formula & space group & system & method & remark & ⁷⁵As principal hyperfine coupling constant of smallest magnitude [MHz] & ⁷⁵As A-tensor principal value (second largest in magnitude) [MHz] & arsenic-75 hyperfine tensor eigenvalue with the largest absolute value [MHz] \\
\hline
zinc-blende GaAs & F-43m & W on Ga's site, charge 0, spin 1/2, about D2d symmetry, nucleus: As with 4 Ga at 2.45 to 2.46 Å, 6.17 Å from the atom with the most spin, mean of 4 alike & HSE06 & the ground state is unsure; the isotropic part lacks core polarization; in a test radical the isotropic part was over 25% off the all-electron value & 7.01 & 7.30 & 11.0 \\